Calculated properties

Within PBEsol on r²SCAN+rVV10 geometries, a free-standing (101) film of 6 cation layers cut from anatase (I41/amd) TiO2 (2×1 cell, bare, doped with 2 Lu for Ti and 1 O vacancy per 39 Å² cell, dopants in the outermost cation layer) (remark: the same calculation in r2SCAN+rVV10 missed its lab check) is found to have a Lu segregation energy from the middle of the slab, negative values favourable of -0.038 eV per Lu. a free-standing (001) slab of monoclinic (P21/c) HfO2 with 6 cation layers (2 × 1 lateral supercell, no passivation, Lu_Hf ×2 and V_O ×1 per 53 Å² cell, dopants in the outermost cation plane) was studied in r²SCAN on r²SCAN+rVV10 geometries (remark: the same calculation in r2SCAN+rVV10 missed its lab check), where its Lu segregation energy from the middle of the slab, negative values favourable equals -0.820 eV per Lu.